First-principles data

| compound | symmetry | system | method | DOS near E<sub>F</sub> (about ±0.4 eV) [states/eV per atom] | total spin magnetic moment of the cell [Bohr magnetons] | maximum spin magnetic moment on a single atom [Bohr magnetons] |
|---|---|---|---|---|---|---|
| Mg<sub>2</sub>MnRh<sub>3</sub> | P4/mmm, no. 123 | Cd<sub>Mg</sub> defect, 1/8 substitution | N12 | 0.807 | 0.051 | 3.346 |